{"formula": "CuCo3Mo3", "sg": "R3m", "case": "at 8 GPa", "xc": "DFT (PBEsol)", "(V − V0)/V0 [%]": -3.222}
{"formula": "LaFeCN", "sg": "P4/nmm", "case": "at 20 GPa", "xc": "DFT (r2SCAN)", "(V − V0)/V0 [%]": -8.165}
{"formula": "AgRuF6", "sg": "P-31c", "case": "at 20 GPa", "xc": "hybrid DFT (HSE06)", "(V − V0)/V0 [%]": -36.71}
{"formula": "Pd6CoFe", "sg": "P4/mmm", "case": "at 10 GPa", "xc": "DFT (PBEsol)", "(V − V0)/V0 [%]": -4.338}
{"formula": "Ru3CoSc4C8", "sg": "I-42m", "case": "at 6 GPa", "xc": "DFT (r2SCAN)", "(V − V0)/V0 [%]": -2.689}
{"formula": "Sc6TeO12", "sg": "R-3", "case": "at 4 GPa", "xc": "hybrid DFT (HSE06)", "(V − V0)/V0 [%]": -2.122}
{"formula": "Ga6CoBa", "sg": "P4/mmm", "case": "at 10 GPa", "xc": "DFT (r2SCAN)", "(V − V0)/V0 [%]": -10.12}
{"formula": "Ag2CaS2", "sg": "P-3m1", "case": "at 20 GPa", "xc": "hybrid DFT (HSE06)", "(V − V0)/V0 [%]": -18.31}
{"formula": "MgCu2Sr2O2Se2", "sg": "I4/mmm", "case": "at 4 GPa", "xc": "hybrid DFT (HSE06)", "(V − V0)/V0 [%]": -4.760}
{"formula": "Nb3KRb2O9", "sg": "P3m1", "case": "at 6 GPa", "xc": "hybrid DFT (HSE06)", "(V − V0)/V0 [%]": -4.877}
{"formula": "ilmenite-type TiNiO3", "case": "at 8 GPa", "xc": "DFT (r2SCAN)", "(V − V0)/V0 [%]": -3.593}
{"formula": "corundum-type Ta2Mg4O9", "case": "at 12 GPa", "xc": "hybrid DFT (HSE06)", "(V − V0)/V0 [%]": -6.146}
{"formula": "TiV4C5", "sg": "R-3m", "case": "at 1.5 GPa", "xc": "DFT (r2SCAN)", "(V − V0)/V0 [%]": -0.480}
{"formula": "PbHgZnTe3", "sg": "I4mm", "case": "at 2 GPa", "xc": "DFT (r2SCAN)", "(V − V0)/V0 [%]": -3.894}
{"formula": "MnFe2Al4", "sg": "R-3m", "case": "at 10 GPa", "xc": "DFT (PBEsol)", "remark": "doubtful", "(V − V0)/V0 [%]": -6.317}
{"formula": "Cd2OSe", "sg": "I-42d", "case": "at 2 GPa", "xc": "hybrid DFT (HSE06)", "(V − V0)/V0 [%]": -2.527}
{"formula": "Zn4Cd2MgTe7", "sg": "R3m", "case": "at 2 GPa", "xc": "hybrid DFT (HSE06)", "(V − V0)/V0 [%]": -4.126}
{"formula": "Mn2B", "sg": "I4/mcm", "case": "at 2 GPa", "xc": "DFT (r2SCAN)", "(V − V0)/V0 [%]": -0.567}
{"formula": "ordered In0.2Al0.8P0.2Sb0.8", "sg": "I-4", "case": "at 1 GPa", "xc": "hybrid DFT (HSE06)", "(V − V0)/V0 [%]": -1.618}
{"formula": "TiMo5Ge2", "sg": "P-4m2", "case": "at 4 GPa", "xc": "DFT (r2SCAN)", "(V − V0)/V0 [%]": -1.637}
{"formula": "CsScS2", "sg": "P63/mmc", "case": "at 1 GPa", "xc": "hybrid DFT (HSE06)", "(V − V0)/V0 [%]": -1.928}
{"formula": "SnNi3", "sg": "P63/mmc", "case": "at 2 GPa", "xc": "DFT (r2SCAN)", "(V − V0)/V0 [%]": -1.043}
{"formula": "ReNb8", "sg": "I4/mmm", "case": "at 4 GPa", "xc": "DFT (r2SCAN)", "(V − V0)/V0 [%]": -2.002}
{"formula": "Au5Cu3", "sg": "I4mm", "case": "at 2 GPa", "xc": "DFT (r2SCAN)", "(V − V0)/V0 [%]": -1.250}
{"formula": "ordered Cd0.2Hg0.4Zn0.4S", "sg": "R3m", "case": "at 4 GPa", "xc": "hybrid DFT (HSE06)", "(V − V0)/V0 [%]": -5.472}
{"formula": "Ti2ZrMoO8", "sg": "P422", "case": "at 4.5 GPa", "xc": "DFT (r2SCAN)", "(V − V0)/V0 [%]": -1.834}
{"formula": "TaBiPb2O6", "sg": "P4/mmm", "case": "at 6 GPa", "xc": "DFT (r2SCAN)", "(V − V0)/V0 [%]": -4.197}
{"formula": "Ru2B3", "sg": "P63/mmc", "case": "at 15 GPa", "xc": "DFT (r2SCAN)", "(V − V0)/V0 [%]": -4.308}
{"formula": "OsBa2P2", "sg": "I4/mmm", "case": "at 4 GPa", "xc": "DFT (r2SCAN)", "(V − V0)/V0 [%]": -8.641}
{"formula": "In3Ni8Ag", "sg": "R3m", "case": "at 5 GPa", "xc": "DFT (r2SCAN)", "(V − V0)/V0 [%]": -2.869}
{"formula": "HfSTe", "sg": "R-3m", "case": "at 6 GPa", "xc": "r²SCAN+rVV10", "(V − V0)/V0 [%]": -12.02}
{"formula": "In3AgSb3", "sg": "I4mm", "case": "at 6 GPa", "xc": "DFT (PBEsol)", "(V − V0)/V0 [%]": -8.193}